Calculations on the surface reaction W(OH)F₄* + H* ⟶ WF₄* + H₂O* on the W(110) slab with rev-vdW-DF2 (remark: the saddle is only one stage's, and another may be higher; DFT didn't follow the whole path) yield a W-O bond length in the transition state (breaking bond) of 2.13 Å, a length of the forming O-H bond in the transition state of 1.17 Å, an abs(ν_imag) at the TS, rigid slab of 975 cm⁻¹, a Q_ads^TS (Bader, net) of -1.09 e and a zero-point energy correction to the forward activation energy of -0.05 eV.